HSE06 on r2SCAN geometries run on non-crystalline In-Ga oxide of metal composition In:Ga = 1:2, H atom (of a hydroxyl; nearest O at 0.971 and 2.54 Å; its O has Ga at 1.93 Å (which has 5 O), In at 2.41 Å (7 O)) at interstitial H (charge +1; as a hydroxyl; nearest metals Ga at 2.3 Å, In at 2.7 Å, Ga at 3.1 Å, In at 3.3 Å and Ga at 3.3 Å) (remark: such values missed their lab check, which had only other elements; a learned potential made the glass) finished: nuclear quadrupole coupling constant C_Q of ²H = 0.290 MHz, η (EFG) = 0.07